Simulation summary

| formula | space group | system | functional | remark | result |
|---|---|---|---|---|---|
| monoclinic Ca2LaRuO6 | No. 7 | point defect S_{O} (site 4 of 6), site fraction 1/24 | r2SCAN | not the ground state | total magnetic moment per cell 12 μB; largest atomic spin magnetic moment 1.796 μB |
| rhombohedral MgCN2 | No. 166 | point defect Ta_{Mg}, site fraction 1/16 | rMGGAC | - | total magnetic moment per cell 3.013 μB; largest atomic spin magnetic moment 1.862 μB |
| RbCaH6N3 | C2/c | neutral N vacancy (4-fold site), 44-atom cell | PBEsol | doubtful | total magnetic moment per cell 0.111 μB; largest atomic spin magnetic moment 0.002 μB |
| monoclinic GaAl5As3Sb3 | No. 8 | point defect Va_{Sb}^0 (site 3 of 3), 24-site supercell | mBJ | doubtful: the moment doesn't fit the electron count, so bands are partly filled on this k-mesh | total magnetic moment per cell 0.556 μB; largest atomic spin magnetic moment 0.041 μB |
| triclinic Mg3Cd4S4Se3 | No. 1 | point defect Bi_{S} (next to 1 Cd and 3 Mg), site fraction 1/8 | WC | - | total magnetic moment per cell 1 μB; largest atomic spin magnetic moment 0.540 μB |
| wolframite-type NiMoO4 | - | point defect La_{Mo}, site fraction 1/4 | PBEsol+SOC | not the ground state | total magnetic moment per cell 4.995 μB; largest atomic spin magnetic moment 1.471 μB; maximum absolute m_orb over all atomic sites 0.157 μB |
| monoclinic VH4O2Cl2 | No. 12 | point defect Br_{Cl}, site fraction 1/10 | rev-vdW-DF2+U | not the ground state | total magnetic moment per cell 15 μB; largest atomic spin magnetic moment 2.717 μB |
| NaMn3O6 | C2/m | F substituting for O (site 1 of 2), 1 in 18 | r2SCAN | doubtful: the cells may differ in a second way, such as a distortion that only some of them made, so their differences needn't come from the stated change | total magnetic moment per cell 29 μB; largest atomic spin magnetic moment 3.443 μB |
| monoclinic Na2TeO3 | No. 14 | point defect P_{O} (site 3 of 3), site fraction 1/24 | r2SCAN+D4 | - | total magnetic moment per cell 1 μB; largest atomic spin magnetic moment 0.477 μB |
| orthorhombic MgSiN2 | No. 33 | point defect Mn_{Mg}, site fraction 1/8 | LDA+U | - | total magnetic moment per cell 5 μB; largest atomic spin magnetic moment 4.437 μB |
| monoclinic Sr2ZnTeO6 | No. 12 | point defect N_{O} (5-fold site), site fraction 1/24 | PBEsol | - | total magnetic moment per cell 1 μB; largest atomic spin magnetic moment 0.604 μB |
| trigonal Ga2Al2P3Sb | No. 156 | point defect Ge_{Al} (next to 3 P and 1 Sb), Ge doping level: 12.5% | r2SCAN | doubtful: the moment doesn't fit the electron count, so bands are partly filled on this k-mesh | total magnetic moment per cell 0.556 μB; largest atomic spin magnetic moment 0.089 μB |
| monoclinic MgZn5S5Se | No. 6 | point defect Au_{Zn} (site 3 of 5), site fraction 1/20 | PBEsol | doubtful: the moment doesn't fit the electron count, so bands are partly filled on this k-mesh | total magnetic moment per cell 0.749 μB; largest atomic spin magnetic moment 0.154 μB |
| orthorhombic FrCuO | No. 63 | point defect F_{O}, F doping level: 12.5% | r2SCAN | doubtful | total magnetic moment per cell 0.259 μB; largest atomic spin magnetic moment 0.034 μB |
| B1 ZnO | - | point defect N_{O}, N doping level: 25% | optB88-vdW | doubtful | total magnetic moment per cell 0.307 μB; largest atomic spin magnetic moment 0.145 μB |
| triclinic CuZn2P2O8 | No. 2 | point defect Va_{Zn}^0, 26-site supercell | r2SCAN+D4 | - | total magnetic moment per cell 0.000 μB; largest atomic spin magnetic moment 0.000 μB |
| monoclinic HfS3 | No. 11 | point defect Bi_{S} (site 3 of 3), site fraction 1/24 | LDA | doubtful | total magnetic moment per cell 0.339 μB; largest atomic spin magnetic moment 0.065 μB |
| hexagonal BaCaAs2 | No. 187 | point defect Ge_{As}, site fraction 1/16 | SCAN0 | - | total magnetic moment per cell 1 μB; largest atomic spin magnetic moment 0.241 μB |
| orthorhombic In6P5As | No. 25 | point defect Va_{P}^0 (site 1 of 3), 24-site supercell | HSE06 | doubtful | total magnetic moment per cell 0.500 μB; largest atomic spin magnetic moment 0.083 μB |
| rhombohedral GaAl3As4 | No. 160 | point defect Sn_{Al} (site 4 of 6), site fraction 1/18 | LDA | doubtful | total magnetic moment per cell 0.371 μB; largest atomic spin magnetic moment 0.065 μB |
| AgGeAsO5 | C2/c | neutral Ag vacancy, 32-atom cell | PBEsol | - | total magnetic moment per cell 1 μB; largest atomic spin magnetic moment 0.186 μB |
| AgCd2InS4 | I-42m | Ti substituting for In, 1 in 5 | PBEsol+SOC | doubtful: the moment doesn't fit the electron count, so bands are partly filled on this k-mesh | total magnetic moment per cell 0.750 μB; largest atomic spin magnetic moment 0.618 μB; maximum absolute m_orb over all atomic sites 0.026 μB |
| hexagonal Ca3AsP2 | No. 189 | point defect Va_{P}^0, 36-site supercell | TASK | - | total magnetic moment per cell 1 μB; largest atomic spin magnetic moment 0.038 μB |
| Sc2MnS4 | Fd-3m | neutral Sc vacancy, 28-atom cell | r2SCAN | not the ground state | total magnetic moment per cell 17 μB; largest atomic spin magnetic moment 4.236 μB |
| rhombohedral CdIn4P4S | No. 160 | point defect Ge_{In} (site 4 of 4), site fraction 1/16 | LDA | doubtful | total magnetic moment per cell 0.316 μB; largest atomic spin magnetic moment 0.041 μB |
| orthorhombic CdHg2S3 | No. 36 | point defect Cu_{Hg}, site fraction 1/12 | r2SCAN | doubtful | total magnetic moment per cell 0.467 μB; largest atomic spin magnetic moment 0.169 μB |
| ceria (CeO2) | No. 225 | point defect W_{Ce}, site fraction 1/16 | mTASK | - | total magnetic moment per cell 2.003 μB; largest atomic spin magnetic moment 1.150 μB |
| trigonal SrMg2H6 | No. 162 | point defect Au_{Mg}, site fraction 1/6 | MVS | - | total magnetic moment per cell 1 μB; largest atomic spin magnetic moment 0.305 μB |
| orthorhombic SiSe2 | - | point defect Mn_{Si}, site fraction 1/12 | r2SCAN+rVV10 | - | total magnetic moment per cell 3 μB; largest atomic spin magnetic moment 3.283 μB |
| trigonal Ga2B4As3Sb3 | No. 156 | point defect Va_{As}^0 (next to 1 B), 36-site supercell | PBEsol | doubtful | total magnetic moment per cell 1 μB |
| YScN2 | R3m | neutral N interstitial, 48-atom cell | AM05 | - | total magnetic moment per cell 0.981 μB; largest atomic spin magnetic moment 0.178 μB |
| rhombohedral LiOsF6 | No. 148 | point defect Cl_{F}, Cl doping level: 16.7% | PBEsol | - | total magnetic moment per cell 3 μB; largest atomic spin magnetic moment 1.530 μB |